Simulation summary

Calculations on La5In2Ge (Pbam) with DFT (r2SCAN) yield a N(E<sub>F</sub>) of 0.80 per eV per atom.
Calculations on titanium trialuminide (TiAl<sub>3</sub>) (No. 139) with DFT (r2SCAN) yield an interband ε<sub>2</sub> averaged over 800–2500 nm of 28.
With r2SCAN+U, we obtain for Ba<sub>2</sub>MnSnO<sub>6</sub> (No. 225) a V<sub>zz</sub>(Ba) of 0.016 ×10²¹ V/m², an EFG asymmetry parameter η at the Ba site of 0.00, an absolute value of the nuclear quadrupole coupling constant of barium of 0.093 MHz, a highest pure quadrupole resonance frequency of barium of 0.046 MHz, a V<sub>zz</sub>(Mn) of -0.011 ×10²¹ V/m² and an EFG asymmetry parameter η at the Mn site of 0.00.
Calculations on ThAl<sub>4</sub>C<sub>4</sub> (No. 87) with r2SCAN shifted to the HSE06 gap yield a n<sub>∞</sub> of 3.29, a clamped-ion dielectric permittivity ε(∞) of 10.9, a 589 nm refractive index of 3.28, a long-wavelength birefringence of 0.148, a 589 nm birefringence of 0.057 and a direct optical absorption onset E<sub>onset</sub> at 1 μm⁻¹ of 0.90 eV.
With DFT (r2SCAN), we obtain for Ti2V2C3 (C2/m) an interband ε<sub>2</sub> averaged over 800–2500 nm of 38.
With DFT (r2SCAN), we obtain for Ba<sub>2</sub>GeSi<sub>3</sub>O<sub>10</sub> (No. 4) a r²SCAN energy gap without spin-orbit interaction of 4.96 eV.
With DFT (r2SCAN), we obtain for Mo3Al2Si4 (C2) a V<sub>zz</sub>(Al) of -1.58 ×10²¹ V/m², an EFG asymmetry parameter η at the Al site of 0.30, an absolute value of the nuclear quadrupole coupling constant of aluminum of 5.60 MHz and a highest pure quadrupole resonance frequency of aluminum of 1.65 MHz.
With DFT (r2SCAN), we obtain for MnPd<sub>8</sub>Al<sub>2</sub> (No. 12) (remark: metallic, and in good metals electrons carry most of the heat) a ratio of bulk modulus to shear modulus of 3.41, a longitudinal sound velocity of 4.82 km/s, a transverse sound velocity of 2.22 km/s, a Debye-averaged speed of sound of 2.50 km/s, a T<sub>Debye</sub> of 304 K and a κ<sub>L</sub>,min of 0.86 W/m-K.
Calculations on Fe<sub>4</sub>Rh<sub>5</sub>Cu (No. 123) with DFT (r2SCAN) yield a reflectivity at 450 nm of 60 %, a reflectivity at 550 nm of 60 %, a reflectivity at 633 nm of 60 % and a reflectivity at 650 nm of 60 %.
Calculations on KCeS<sub>2</sub> (No. 166) with r2SCAN+rVV10 yield a V<sub>zz</sub>(K) of -1.24 ×10²¹ V/m², an EFG asymmetry parameter η at the K site of 0.00, an absolute value of the nuclear quadrupole coupling constant of potassium of 1.80 MHz, a highest pure quadrupole resonance frequency of potassium of 0.901 MHz, a V<sub>zz</sub>(S) of 0.31 ×10²¹ V/m² and an EFG asymmetry parameter η at the S site of 0.00.
With r2SCAN with spin–orbit coupling, we obtain for Fr<sub>2</sub>Ga<sub>3</sub> (No. 139) a SOC-corrected r2SCAN band gap of 0.10 eV.
Calculations on Na<sub>3</sub>Y<sub>2</sub>MnO<sub>6</sub> (No. 12) with hybrid DFT (HSE06) yield a calculated smallest valence-to-conduction band separation at the same k-point of 2.55 eV.
With DFT (r2SCAN), we obtain for Nb12PdIn3 (Pmmm) a maximum ρλ over the transport axes of 23.6 ×10⁻¹⁶ Ω m².
Calculations on NiPd<sub>2</sub>S<sub>2</sub> (No. 72) with DFT (r2SCAN) yield an E<sub>f</sub> of -0.29 eV/atom.
With DFT (r2SCAN), we obtain for Rh<sub>2</sub>PtSb (No. 123) a N(E<sub>F</sub>) of 0.66 per eV per atom.
Calculations on Nb3VSe8 (R-3m) with r2SCAN+rVV10 yield a Nb 4d partial density of states at the Fermi level per eV per Nb atom of 0.57, a V 3d partial density of states at the Fermi level per eV per V atom of 0.82 and a Se 4p partial density of states at the Fermi level per eV per Se atom of 0.14.
Calculations on SrCaZn<sub>2</sub>As<sub>3</sub> (No. 12) with DFT (r2SCAN) yield a shortest Zn–As bond length of 2.50 Å, an As–As nearest-neighbor distance of 2.53 Å, a shortest Ca–As bond length of 2.98 Å and a shortest Sr–As bond length of 3.17 Å.
Calculations on C<sub>6</sub>H<sub>16</sub>Br<sub>4</sub>N<sub>2</sub>Pb (No. 14) with r2SCAN+rVV10 yield a compression modulus of 14 GPa.
With r2SCAN with spin–orbit coupling, we obtain for HfCr2CP (Cmcm) a magnetocrystalline anisotropy energy per unit volume of 0.099 MJ/m³, a magnetocrystalline anisotropy energy of 0.019 meV per magnetic atom and a spin-only saturation magnetization μ₀M_s of 0.13 T.
With DFT (r2SCAN), we obtain for YCo2As2 (I4/mmm) a net magnetic moment μ of 0.34 μ_B/atom.
Calculations on HfSbS (No. 12) with DFT (r2SCAN) yield a V<sub>zz</sub>(Hf) of 13.7 ×10²¹ V/m², an EFG asymmetry parameter η at the Hf site of 0.00, an absolute value of the nuclear quadrupole coupling constant of hafnium of 1116 MHz, a highest pure quadrupole resonance frequency of hafnium of 239 MHz, a V<sub>zz</sub>(Sb) of -24.7 ×10²¹ V/m² and an EFG asymmetry parameter η at the Sb site of 0.73.
With hybrid DFT (HSE06), we obtain for terbium disulfide (TbS<sub>2</sub>) (No. 14) (remark: 4f levels left out) a calculated smallest valence-to-conduction band separation at the same k-point of 1.87 eV.
With DFT (r2SCAN), we obtain for La6PdSn2 (P-62m) a N(E<sub>F</sub>) with SOC of 0.90 per eV per atom.
Calculations on Pd9In2Sn (P4/mmm) with DFT (r2SCAN) yield a volume-normalised absorption cross-section of a small spherical particle in water over 400–700 nm of 15 μm²/μm³ and a volume-normalised absorption cross-section of a small spherical particle in water over 700–1350 nm of 3.7 μm²/μm³.